Simulation summary

Calculations on the gas-phase reaction IrCl3 + SiH4 → IrHCl2 + SiH3Cl with CCSD(T)//PBE0-D3(BJ) (remark: not checked against measurements; the program warned about an electronic state) yield an enthalpy of reaction at 298 K of -99.6 kJ/mol.
With PW6B95-D3(BJ)//ωB97X-D3(BJ), we obtain for the gas-phase reaction Hf(CH3)2Cp2 + SiF(OH)(OSiH3)2 → Hf(OSiF(OSiH3)2)(CH3)Cp2 + CH4 (second reactant: a molecular model of a silanol beside a fluoride; surface modeled: silica) (remark: not checked against measurements) a ΔH_rxn at 298 K of -214.2 kJ/mol.
With CCSD(T)//ωB97X-D3(BJ), we obtain for oxygen atom transfer between WOCl₄ and CO to give WCl₄ and CO₂ in the gas phase (remark: the same calculation in ωB97M-V missed its lab check on transition metals' reaction enthalpies; strong spin-orbit coupling is left out) a ΔH_rxn at 298 K of 72.6 kJ/mol.
With r2SCAN-D4//PBE0-D3(BJ), we obtain for the gas-phase reaction TeEt2 + H2O → TeEt(OH) + C2H6 (remark: not checked against measurements) an enthalpy of reaction at 298 K of 16.5 kJ/mol.
Calculations on the gas-phase reaction cyclo[C(CH(CH3)2)CH2CH2CH(CH3)CH2CH] → cyclo[C(CHCH3)CH2CH2CH(CH3)CH2CH] + CH3 with CCSD(T)//PBE0-D3(BJ) yield an enthalpy of reaction at 298 K of 312.5 kJ/mol.
With CCSD(T)//PBE0-D3(BJ), we obtain for the gas-phase reaction ZnMe(O2CH) → ZnHMe + CO2 (remark: not checked against measurements) an enthalpy of reaction at 298 K of 82.1 kJ/mol.
Calculations on the gas-phase reaction SnMe3(NEtMe) → SnMe3(NHMe) + C2H4 with ωB97M(2)//PBE0-D3(BJ) (remark: not checked against measurements) yield an enthalpy of reaction at 298 K of 81.6 kJ/mol.
With ωB97M(2)//PBE0-D3(BJ), we obtain for the gas-phase reaction Al(CH3CH(CH2)CH3)2(acac) → Al(CH3CH(CH2)CH3)(acac)(CH3) + CH3CHCH2 (acac: acetylacetonate) (remark: not checked against measurements) an enthalpy of reaction at 298 K of 82.0 kJ/mol.
Calculations on the gas-phase reaction Ti(NMe2)(OMe)3 → TiH(OMe)3 + MeN=CH2 with r2SCAN-D4//PBE0-D3(BJ) (remark: not checked against measurements) yield an enthalpy of reaction at 298 K of 197.4 kJ/mol.
With r2SCAN-D4//PBE0-D3(BJ), we obtain for the gas-phase reaction Ta(NMe2)5 → TaH(NMe2)4 + MeN=CH2 (remark: not checked against measurements) an enthalpy of reaction at 298 K of 161.7 kJ/mol.
Calculations on the gas-phase insertion TiCl4 + SiF2 → Ti(SiClF2)Cl3 with CCSD(T)//ωB97X-D3(BJ) (remark: the same calculation in ωB97M-V missed its lab check on transition metals' reaction enthalpies) yield a ΔH_rxn at 298 K of -63.4 kJ/mol.
Calculations on the gas-phase abstraction WOCl4 + CH3 → WOCl3 + CH3Cl with r2SCAN-D4//ωB97X-D3(BJ) (remark: the same calculation in ωB97M-V missed its lab check on transition metals' reaction enthalpies; strong spin-orbit coupling is left out) yield a ΔH_rxn at 298 K of -28.6 kJ/mol.